Formula & Case & Functional & Remark & Stiffness tensor element c44 [GPa] & Stiffness tensor element c55 [GPa] & Stiffness tensor element c66 [GPa] \\
\hline
cerium-doped Hf0.5Zr0.5O2 in the polar Pca2_1 phase, Ce on 18.8% of cation sites & σ = 0, Hf13Zr13Ce6O64 SQS (one configuration), monodomain, direction 1 = longest axis, direction 3 = +P defined from the fluorite structure & PBEsol & not checked against measurements & 75 & 70 & 101 \\
polar orthorhombic (Pca21) Hf0.5Zr0.5O2 with Co on 6.25% of the cation sites and compensating vacancies on 3.12% of the O sites & stress-free, one quasi-random Hf15Zr15Co2O62 cell, single domain, axis 1 the long one and 3 along the polarization as counted from fluorite & HSE06 & not checked against measurements & 77 & 73 & 102 \\
Pca2₁ ZrO2 with Ge on 3.12% and Ti on 3.12% of the cation sites & σ = 0, Zr30GeTiO64 SQS (one configuration), monodomain, direction 1 = longest axis, direction 3 = +P defined from the fluorite structure & PBEsol & not checked against measurements & 75 & 68 & 107 \\
Pca21-phase ZrO2 doped with 6.25% La and 3.12% Si (cation-site basis) and containing 1.56% compensating O vacancies (O-site basis) & σ = 0, Zr29La2SiO63 SQS (one configuration), monodomain, direction 1 = longest axis, direction 3 = +P defined from the fluorite structure & HSE06 & not checked against measurements; the polar phase is strongly distorted & 53 & 48 & 80 \\
polar Pca2₁ orthorhombic HfO2 & film orientation (011), biaxial strain 0%, domain state: single, tensor axes: 1 = long axis, 3 = P direction from the fluorite reference & PBEsol & not checked against measurements & 92 & 93 & 135 \\
silicon-doped HfO2 in the polar Pca2_1 phase, Si on 6.25% of cation sites & (001) layer strained biaxially by 0%, random alloy modelled by a single Hf30Si2O64 SQS, no domain walls, long axis as 1 and polarization direction as 3, fluorite taken as the nonpolar reference & PBEsol & not checked against measurements & 81 & 49 & 97 \\
Hf0.5Zr0.5O2 (polar orthorhombic, No. 29) doped with Ga on 6.25% of cation sites and F on 3.12% of anion sites & σ = 0, Hf15Zr15Ga2O62F2 SQS (one configuration), monodomain, direction 1 = longest axis, direction 3 = +P defined from the fluorite structure & LDA & not checked against measurements & 80 & 81 & 122 \\
polar Pca2₁ orthorhombic ZrO2 & film orientation (001), biaxial strain +3%, domain state: single, tensor axes: 1 = long axis, 3 = P direction from the fluorite reference & r2SCAN & not checked against measurements & 76 & 36 & 75 \\
polar orthorhombic (Pca21) Hf0.5Zr0.5O2 with Ca on 6.25% of the cation sites and compensating vacancies on 3.12% of the O sites & σ = 0, Hf15Zr15Ca2O62 SQS (one configuration), monodomain, direction 1 = longest axis, direction 3 = +P defined from the fluorite structure & HSE06 & not checked against measurements & 85 & 71 & 104 \\
polar orthorhombic (Pca21) ZrO2 with La on 6.25% of the cation sites and compensating vacancies on 1.56% of the O sites & (111) layer strained biaxially by +1%, random alloy modelled by a single Zr30La2O63 SQS, no domain walls, long axis as 1 and polarization direction as 3, fluorite taken as the nonpolar reference & r2SCAN & not checked against measurements & 76 & 61 & 93 \\
polar orthorhombic (Pca21) Hf0.5Zr0.5O2 with Si on 6.25% of the cation sites and uncompensated vacancies on 1.56% of the O sites & stress-free, one quasi-random Hf15Zr15Si2O63 cell, single domain, axis 1 the long one and 3 along the polarization as counted from fluorite & LDA & not checked against measurements & 76 & 43 & 97 \\
Pca21-phase Hf0.5Zr0.5O2 with W on 12.5% and vacancies on 6.25% of the cation sites, the vacancies compensating the dopant charge & σ = 0, Zr14Hf12W4O64 SQS (one configuration), monodomain, direction 1 = longest axis, direction 3 = +P defined from the fluorite structure & r2SCAN+rVV10 & not checked against measurements; the polar phase is strongly distorted & 61 & 41 & 83 \\
cerium-doped HfO2 in the polar Pca2_1 phase, Ce on 12.5% of cation sites & (111) layer strained biaxially by -2%, random alloy modelled by a single Hf28Ce4O64 SQS, no domain walls, long axis as 1 and polarization direction as 3, fluorite taken as the nonpolar reference & LDA & not checked against measurements & 90 & 94 & 132 \\
O-deficient orthorhombic Pca2_1 Hf0.5Zr0.5O2 with uncompensated vacancies on 1.56% of the O sites & (111) layer strained biaxially by -2%, random alloy modelled by a single Hf16Zr16O63 SQS, no domain walls, long axis as 1 and polarization direction as 3, fluorite taken as the nonpolar reference & PBEsol & not checked against measurements & 88 & 97 & 135 \\
ZrO2 (polar orthorhombic, No. 29) doped with Nb on 12.5% of cation sites and N on 6.25% of anion sites & σ = 0, Zr28Nb4O60N4 SQS (one configuration), monodomain, direction 1 = longest axis, direction 3 = +P defined from the fluorite structure & PBEsol & not checked against measurements & 80 & 84 & 118 \\
polar orthorhombic (Pca21) ZrO2 with Al on 6.25% of the cation sites and compensating vacancies on 1.56% of the O sites & (111) layer strained biaxially by 0%, random alloy modelled by a single Zr30Al2O63 SQS, no domain walls, long axis as 1 and polarization direction as 3, fluorite taken as the nonpolar reference & LDA & not checked against measurements & 68 & 52 & 100 \\